| crystal | case | functional | remark | ¹¹⁵In Fermi contact hyperfine coupling [MHz] | smallest-magnitude eigenvalue of the In-115 hyperfine matrix [MHz] | principal hyperfine parameter A_ii of ¹¹⁵In (second largest in magnitude) [MHz] | largest-magnitude principal value of the ¹¹⁵In hyperfine tensor [MHz] |
|---|---|---|---|---|---|---|---|
| amorphous InGaZnO4 cooled from the melt at 270 K/ps | In atom (neighbours O at 2.07, 2.10, 2.13, 2.13 and 2.17 Å; nearest metal Ga at 3.10 Å; 5.12 Å from the defect) at an O vacancy holding one H (charge 0; as H on metal; the missing O was bonded to 1 In, 1 Ga and 2 Zn; nearest metals Ga at 1.8 Å, Zn at 1.9 Å, Zn at 2.2 Å, In at 2.4 Å and Zn at 3.4 Å) | LAK on r2SCAN geometries | not checked against measurements; a learned potential made the glass; it may ionize in a larger cell; the isotropic part lacks core polarization; this form is never the stable one in HSE06 | 115 | 113 | 113 | 118 |